Calculated properties

We ran LDA on rhombohedral KHCl2 [R-3m] (remark: doubtful: it includes the strain energy of another functional's geometry) and found that its relative energy E_rel (reference: P21/m structure) is -12.15 meV per atom. When cubic Au-Ag compound AuAg [Pm-3m] is calculated with HSEsol (remark: doubtful: it includes the strain energy of another functional's geometry), the relative energy E_rel (reference: P21/m structure) is 41.72 meV per atom. We ran WC on orthorhombic Cs-Rb-Ag-Bi compound CsRbAgBi [Ama2] (remark: doubtful: it includes the strain energy of another functional's geometry) and found that its relative energy E_rel (reference: P21/m structure) is 5.24 meV per atom. When orthorhombic Cs-K-Mg-Pb compound CsKMgPb [Ama2] is calculated with SCAN, the relative energy E_rel (reference: P21/m structure) is 9.31 meV per atom. We ran r2SCAN+SOC on BaBi2 [Fd-3m] (remark: doubtful) and found that its relative energy E_rel (reference: P21/m structure) is 167.4 meV per atom.